Calculated properties

an O vacancy near the interface of orthorhombic Hf0.5Zr0.5O2(100) on amorphous SiO2, 3.0 Å into the orthorhombic Hf0.5Zr0.5O2 from interface 1, at a site bonded to 2 Hf + 2 Zr by HSE (remark: one site in one model; this method missed its lab check) -> effective correlation energy U (charge 0) 0.95 eV, effective correlation energy U (charge -1) 0.09 eV
tetragonal (P42/nmc) Hf0.5Zr0.5O2 with Gd on 12.5% of the cation sites and compensating vacancies on 3.12% of the O sites, stress-free, one quasi-random Hf14Zr14Gd4O62 cell by r²SCAN (remark: the same calculation in r2SCAN+rVV10 missed its lab check; the tetragonal cell is distorted, and is tetragonal only on average; nearer to cubic than to tetragonal) -> mean static permittivity (at fixed strain) 33.1, lowest principal static permittivity (at fixed strain) 26.3, middle principal static permittivity (at fixed strain) 33.0, highest principal static permittivity (at fixed strain) 40.1